DFT results

[PBEsol+D3] LuInGa2O6 (R3), under biaxial strain of -1.6% in the (0001) plane: CBM effective mass = 0.26 mₑ
[rVV10] Sn2Ge2SSe3 (Pm), under biaxial strain of +3% in the (001) plane (remark: doubtful): CBM effective mass = 0.41 mₑ
[LDA] alpha-B (R-3m), -2.4% biaxial strain in the (10-10) plane: CBM effective mass = 2.51 mₑ [experimental value: unstrained B (β-rhombohedral, R-3m): electron mass = 4.5 m_e]
[LAK] ilmenite NaSbO3 (R-3): CBM effective mass = 0.39 mₑ
[PBE] InAl2BN4 (Pm), in the unit cell of GaAl2BN4: CBM effective mass = 0.35 mₑ
[PBEsol] InAlN2 (P3m1): CBM effective mass = 0.13 mₑ
[GFN1-xTB (tight binding)] B3P2As (Cmc21): CBM effective mass = 0.53 mₑ
[PBEsol] SbFeO2F2 (C2/c), under biaxial strain of +1% in the (100) plane (remark: doubtful): CBM effective mass = 6.27 mₑ